## lanthanum gold silicide (La3Au4Si2) (C2/m)
r2SCAN results
states at the Fermi level per eV per atom of its element (La 5d): 0.49
states at the Fermi level per eV per atom of its element (La 4f): 0.063
states at the Fermi level per eV per atom of its element (Au 5d): 0.037
states at the Fermi level per eV per atom of its element (Si 3p): 0.19

## lanthanum nickel rhodium germanide (La2NiRh3Ge4) (P-4m2)
r2SCAN results
states at the Fermi level per eV per atom of its element (La 5d): 0.67
states at the Fermi level per eV per atom of its element (La 4f): 0.082
states at the Fermi level per eV per atom of its element (Ni 3d): 0.70
states at the Fermi level per eV per atom of its element (Rh 4d): 0.55
states at the Fermi level per eV per atom of its element (Ge 4s): 0.042
states at the Fermi level per eV per atom of its element (Ge 4p): 0.41